DFT results

Sr2IrGe [#38] by HSE06 -> calculated band gap E_g 0.00 eV
Al3BAs4 [#25], at the lattice parameters of Al3BP4 by M05 -> calculated band gap E_g 2.14 eV